Computed values

Ta2NbMoC3 (R3m, #160) was studied in r²SCAN+rVV10, where its density of states within about 0.4 eV of the Fermi level equals 0.405 states/eV per atom.
RuTlOCl4 (C2/m, #12) was studied in r2SCAN meta-GGA, where its calculated band gap equals 0.00 eV.